When Zr₅H₄S₂ (I4/mmm) is calculated with DFT-r2SCAN, the ρ is 5.70 g/cm^3, the energy relative to competing phases is 58 meV/atom, the E_coh is 4.94 eV/atom and the total density of states (TDOS) at EF is 0.39 per eV per atom.
When Ga₄Ti₈Ge₁₂H (Cm) (no spin) is calculated with DFT-r2SCAN, the ρ is 6.60 g/cm^3, the E_coh is 4.30 eV/atom and the total density of states (TDOS) at EF is 0.299 per eV per atom.
We ran DFT-r2SCAN on rock-salt CaTe (Fm-3m) and found that its ρ is 4.29 g/cm^3, its energy relative to competing phases is -1006 meV/atom and its E_coh is 4.10 eV/atom. In experiments on it, the density is 4.33 g/cm³ (B1) and the cohesive energy is 662 kJ/mol, or 3.43 eV per atom (heats of formation).
When BiMg₂I (I-42d) is calculated with r²SCAN+rVV10, the ρ is 4.34 g/cm^3, the energy relative to competing phases is 156 meV/atom and the E_coh is 2.40 eV/atom.